According to r²SCAN+rVV10, Ag₈Hg₁₆PdIn₇Se₃₂ (space group P1, #1) has a shear modulus of 12 GPa and a Young's modulus (Y) of 32 GPa.

According to r2SCAN meta-GGA, ZrCuGe₂ (space group P4/nmm, #129) has a shear modulus of 79 GPa and a Young's modulus (Y) of 196 GPa.

At the r2SCAN meta-GGA level, Zr₃CuS (space group Cmcm, #63) shows a shear modulus of 42 GPa and a Young's modulus (Y) of 114 GPa.

At the r2SCAN meta-GGA level, Sr₃RhSn₃ (space group C2/m, #12) shows a shear modulus of 22 GPa and a Young's modulus (Y) of 57 GPa.